Compound & Symmetry & Theory & Result \\
\hline
SnSb$_2$Te$_4$ & R-3m & HSE & calculated band gap 0.29 eV \\
CdInPS & R3m & r²SCAN & lattice thermal conductivity in its best direction at 300 K by the Boltzmann equation in r2SCAN 18.86 W/(m K) \\